First-principles data

Crystal; System; Theory; Remark; Infrared intensity (per cell, field normal to the surface) [km/mol]
(101) surface of α-cristobalite SiO2 with 4.9 Q³ silanols/nm²; "band of the skeletal bend at N bonded to two C and Hf (mixed with the rock of CH3 bonded to C; the highest in wavenumber of 3 such; one mode per cell) at the reacting site after the step O-H* + Hf(NEt2)4 → O-Hf(NEt2)3* + HNEt2, in-plane cell area of 1.6 nm²"; PBEsol; "not checked against measurements; the product may have lower forms"; 2.8
otherwise H-covered Si(110); band of the Si-Cl stretch of Cl bonded to Si (one mode per cell) at the reacting site after the step GeCl4(g) → GeCl3* + Cl* (at two bonded surface atoms (bare Si and bare Si)), 1.3 nm² cell; rev-vdW-DF2; "not checked against measurements; the product may have lower forms"; 5.4